First-principles data

Within r2SCAN+U, CaCu3Ni2W2O12 in Pn-3 is found to have a noncollinear (NCL) energy gain ΔE vs. the lowest collinear (CL) state of 0.5 meV per magnetic atom, a non-collinear energy gain ΔE at fixed cell and atomic positions of 0.5 meV per magnetic atom, an energy gain of noncoplanar order over the lowest coplanar or collinear state of 0.0 meV per magnetic atom, an energy lowering from the trial's own spin structure to the most stable one found, whether collinear or non-collinear of 0.5 meV per magnetic atom, an angle between the nearest non-collinear spins of 55 deg and a net magnetisation per magnetic atom with non-collinear spins allowed of 0.00 Bohr magnetons.
K₄LiBi₁₁Fe₁₂O₃₈ in F4̄3m, cubic was studied in r2SCAN+rVV10, where its noncollinear (NCL) energy gain ΔE vs. the lowest collinear (CL) state equals 8.5 meV per magnetic atom, its non-collinear energy gain ΔE at fixed cell and atomic positions equals 11.2 meV per magnetic atom, its energy gain of noncoplanar order over the lowest coplanar or collinear state equals 1.6 meV per magnetic atom, its energy lowering from the trial's own spin structure to the most stable one found, whether collinear or non-collinear equals 8.5 meV per magnetic atom, its angle between the nearest non-collinear spins equals 120 deg and its net magnetisation per magnetic atom with non-collinear spins allowed equals 0.00 Bohr magnetons.
Within r2SCAN meta-GGA, MnIr₄Ga in P6̄m2, hexagonal is found to have a noncollinear (NCL) energy gain ΔE vs. the lowest collinear (CL) state of 7.4 meV per magnetic atom, a non-collinear energy gain ΔE at fixed cell and atomic positions of 7.5 meV per magnetic atom, an energy gain of noncoplanar order over the lowest coplanar or collinear state of 0.0 meV per magnetic atom, an energy lowering from the trial's own spin structure to the most stable one found, whether collinear or non-collinear of 14.7 meV per magnetic atom, an angle between the nearest non-collinear spins of 120 deg and a net magnetisation per magnetic atom with non-collinear spins allowed of 0.00 Bohr magnetons.
NaCu₃Zn₂Ru₂O₁₂ in Pn3̄, cubic was studied in r2SCAN+U, where its noncollinear (NCL) energy gain ΔE vs. the lowest collinear (CL) state equals 0.0 meV per magnetic atom, its non-collinear energy gain ΔE at fixed cell and atomic positions equals 0.0 meV per magnetic atom, its energy gain of noncoplanar order over the lowest coplanar or collinear state equals 0.0 meV per magnetic atom, its energy lowering from the trial's own spin structure to the most stable one found, whether collinear or non-collinear equals 0.0 meV per magnetic atom, its net magnetisation per magnetic atom with non-collinear spins allowed equals 0.00 Bohr magnetons and its magnetization allowing for noncollinear spins equals 0.00 T.
Ba₂NiSbO₆ in R3̄m, rhombohedral was studied in r2SCAN meta-GGA, where its noncollinear (NCL) energy gain ΔE vs. the lowest collinear (CL) state equals 2.0 meV per magnetic atom, its non-collinear energy gain ΔE at fixed cell and atomic positions equals 1.9 meV per magnetic atom, its energy gain of noncoplanar order over the lowest coplanar or collinear state equals 0.0 meV per magnetic atom, its energy lowering from the trial's own spin structure to the most stable one found, whether collinear or non-collinear equals 2.0 meV per magnetic atom, its angle between the nearest non-collinear spins equals 120 deg and its net magnetisation per magnetic atom with non-collinear spins allowed equals 0.00 Bohr magnetons.
Fe₂MoO₆ in R3m, rhombohedral was studied in r2SCAN meta-GGA, where its noncollinear (NCL) energy gain ΔE vs. the lowest collinear (CL) state equals 12.2 meV per magnetic atom, its non-collinear energy gain ΔE at fixed cell and atomic positions equals 22.7 meV per magnetic atom, its energy gain of noncoplanar order over the lowest coplanar or collinear state equals 0.0 meV per magnetic atom, its energy lowering from the trial's own spin structure to the most stable one found, whether collinear or non-collinear equals 12.2 meV per magnetic atom, its angle between the nearest non-collinear spins equals 120 deg and its net magnetisation per magnetic atom with non-collinear spins allowed equals 0.00 Bohr magnetons.
iron(III) oxide (Fe₂O₃) in Pna2₁, orthorhombic was studied in r2SCAN+U, where its noncollinear (NCL) energy gain ΔE vs. the lowest collinear (CL) state equals 1.5 meV per magnetic atom, its non-collinear energy gain ΔE at fixed cell and atomic positions equals 0.9 meV per magnetic atom, its energy gain of noncoplanar order over the lowest coplanar or collinear state equals 0.0 meV per magnetic atom, its energy lowering from the trial's own spin structure to the most stable one found, whether collinear or non-collinear equals 1.5 meV per magnetic atom, its angle between the nearest non-collinear spins equals 16 deg and its net magnetisation per magnetic atom with non-collinear spins allowed equals 0.27 Bohr magnetons.
Within r2SCAN meta-GGA, dibarium ferrite (Ba₂Fe₂O₅) in Ama2, orthorhombic is found to have a noncollinear (NCL) energy gain ΔE vs. the lowest collinear (CL) state of 0.0 meV per magnetic atom, a non-collinear energy gain ΔE at fixed cell and atomic positions of 0.0 meV per magnetic atom, an energy gain of noncoplanar order over the lowest coplanar or collinear state of 0.0 meV per magnetic atom, an energy lowering from the trial's own spin structure to the most stable one found, whether collinear or non-collinear of 0.0 meV per magnetic atom, a net magnetisation per magnetic atom with non-collinear spins allowed of 0.00 Bohr magnetons and a magnetization allowing for noncollinear spins of 0.00 T.
Within r2SCAN+U, Mn₃WO₆ in Pa3̄, cubic is found to have a noncollinear (NCL) energy gain ΔE vs. the lowest collinear (CL) state of 2.9 meV per magnetic atom, a non-collinear energy gain ΔE at fixed cell and atomic positions of 3.0 meV per magnetic atom, an energy gain of noncoplanar order over the lowest coplanar or collinear state of 0.6 meV per magnetic atom, an energy lowering from the trial's own spin structure to the most stable one found, whether collinear or non-collinear of 2.9 meV per magnetic atom, an angle between the nearest non-collinear spins of 141 deg and a net magnetisation per magnetic atom with non-collinear spins allowed of 0.00 Bohr magnetons.
Mn₄OsIr₂Ga in I4̄m2, tetragonal was studied in r2SCAN meta-GGA, where its noncollinear (NCL) energy gain ΔE vs. the lowest collinear (CL) state equals 38.0 meV per magnetic atom, its non-collinear energy gain ΔE at fixed cell and atomic positions equals 36.9 meV per magnetic atom, its energy gain of noncoplanar order over the lowest coplanar or collinear state equals 0.0 meV per magnetic atom, its energy lowering from the trial's own spin structure to the most stable one found, whether collinear or non-collinear equals 38.0 meV per magnetic atom, its angle between the nearest non-collinear spins equals 100 deg and its net magnetisation per magnetic atom with non-collinear spins allowed equals 0.00 Bohr magnetons.